{"compound": "w-BN", "space_group": "P63mc", "system": "+2% biaxial strain in the (10-10) plane, other dimensions held", "method": "PBEsol", "computed band gap [eV]": 4.93, "lab value": "unstrained BN (h-BN, P63/mmc): band gap = 6.1 eV"}